Calculated properties

compound & system & method & remark & O-O bond length [Å] & highest harmonic wavenumber of the defect's atoms, with the host held [cm-1] & mean Bader charge of that O [e] \\
\hline
interstitial molecular O2 in amorphous InGaZnO4 quenched at 3 K/ps & charge -2, as a peroxide ion, with O bonded to Zn at 2.19 Å, Zn at 2.22 Å, and O bonded to Ga at 2.03 Å, Ga at 2.04 Å, Zn at 2.32 Å & r²SCAN & a learned potential made the glass & 1.491 & 839 & -0.71 \\
interstitial O2 in an amorphous In–Ga–Zn oxide with atomic ratio In:Ga:Zn = 1:1:2 & in charge state 0, as molecular O2 with triplet spin and no metal–oxygen bonds & r²SCAN & a learned potential made the glass & 1.207 & 1576 & -0.04 \\
interstitial O in amorphous In2O3 & charge 0, as a peroxide ion, with O bonded to In at 2.22 Å, In at 2.28 Å, In at 2.34 Å, and O bonded to In at 2.15 Å, In at 2.51 Å & r²SCAN & a learned potential made the glass & 1.474 & 888 & -0.71 \\
an interstitial O2 molecule in amorphous In-Ga oxide (In:Ga = 1:2) & charge -1, as a superoxide ion, with O bonded to Ga at 2.03 Å, In at 2.41 Å, and O bonded to Ga at 2.09 Å, Ga at 2.24 Å & r²SCAN & a learned potential made the glass & 1.311 & 1211 & -0.41 \\
interstitial O2 in an amorphous In–Ga–Zn oxide with atomic ratio In:Ga:Zn = 3:2:1 & charge 0, as a triplet O2 molecule, with O bonded to In at 2.63 Å, and O bonded to no metal & r²SCAN & a learned potential made the glass & 1.214 & 1502 & -0.08 \\
interstitial O2 in an amorphous In–Ga–Zn oxide with atomic ratio In:Ga:Zn = 3:1:1 & charge -2, as a peroxide ion, with O bonded to In at 2.28 Å, In at 2.34 Å, and O bonded to In at 2.25 Å, In at 2.36 Å & r²SCAN & a learned potential made the glass & 1.483 & 834 & -0.71 \\
interstitial O2 in an amorphous In–Ga–Zn oxide with atomic ratio In:Ga:Zn = 1:3:6 & charge -2, as a peroxide ion, with O bonded to Zn at 1.99 Å, Zn at 2.20 Å, and O bonded to Ga at 2.02 Å, Ga at 2.07 Å & r²SCAN & a learned potential made the glass & 1.481 & 874 & -0.72 \\
interstitial O in amorphous In-Ga-O with an In/Ga atomic ratio of 3/1 & charge 0, as a peroxide ion, with O bonded to Ga at 2.07 Å, In at 2.25 Å, In at 2.61 Å, and O bonded to In at 2.05 Å, In at 2.19 Å & r²SCAN & a learned potential made the glass & 1.464 & 911 & -0.71 \\
an interstitial O2 molecule in amorphous In-Zn oxide (In:Zn = 1:2) & charge 0, as a triplet O2 molecule, with O bonded to In at 2.52 Å, In at 2.55 Å, and O bonded to Zn at 2.49 Å & r²SCAN & a learned potential made the glass & 1.222 & 1413 & -0.13 \\
an interstitial O2 molecule in amorphous In-Ga-Zn oxide (In:Ga:Zn = 1:2:1) & charge -2, as a peroxide ion, with O bonded to Ga at 2.11 Å, Zn at 2.30 Å, In at 2.37 Å, and O bonded to Ga at 2.03 Å, In at 2.26 Å & r²SCAN & a learned potential made the glass & 1.475 & 860 & -0.72 \\
molecular O2 at an interstitial site in a-Ga-Zn-O (Ga:Zn atomic ratio 1:5) & charge -1, as a superoxide ion, with O bonded to Zn at 2.00 Å, Ga at 2.18 Å, and O bonded to Zn at 2.17 Å, Zn at 2.49 Å & r²SCAN & a learned potential made the glass & 1.331 & 1120 & -0.43 \\
interstitial O in amorphous In-Ga-Zn oxide (In:Ga:Zn = 2:1:3) & charge 0, as a peroxide ion, with O bonded to Zn at 1.95 Å, Zn at 2.13 Å, In at 2.24 Å, and O bonded to Zn at 2.02 Å, Ga at 2.16 Å, Zn at 2.47 Å & r²SCAN & a learned potential made the glass & 1.490 & 847 & -0.72 \\
interstitial O in amorphous In-Zn-O with an In/Zn atomic ratio of 2/1 & charge 0, as a peroxide ion, with O bonded to In at 2.21 Å, In at 2.27 Å, In at 2.27 Å, and O bonded to In at 2.09 Å, In at 2.36 Å, In at 2.64 Å & r²SCAN & a learned potential made the glass & 1.489 & 846 & -0.71 \\
O at an interstitial site in amorphous In-Ga-Zn oxide (In:Ga:Zn = 10:1:1 at. ratio) & charge 0, as a peroxide ion, with O bonded to In at 2.29 Å, In at 2.37 Å, and O bonded to Zn at 2.07 Å, In at 2.18 Å, In at 2.30 Å & r²SCAN & a learned potential made the glass & 1.521 & 821 & -0.71 \\
molecular O2 at an interstitial site in a-In-Zn-O (In:Zn atomic ratio 5:1) & charge 0, as a triplet O2 molecule, with O bonded to In at 2.64 Å, and O bonded to In at 2.47 Å & r²SCAN & a learned potential made the glass & 1.216 & 1475 & -0.08 \\
interstitial O in amorphous Ga-Zn-O with an Ga/Zn atomic ratio of 1/2 & charge 0, as a peroxide ion, with O bonded to Ga at 1.89 Å, Zn at 2.03 Å, and O bonded to Zn at 2.05 Å, Zn at 2.23 Å, Zn at 2.24 Å & r²SCAN & a learned potential made the glass & 1.493 & 849 & -0.71 \\